Computed values

| Crystal | Symmetry | Case | Theory | Result |
|---|---|---|---|---|
| RbKCd₂As₂ | #99 | - | PBEsol | cell volume per atom 28 Å^3/atom |
| Ga₆AlAsSb₆ | #44 | +1% uniaxial strain along [100], other dimensions held | LDA | computed VBM–CBM gap 0.0 eV |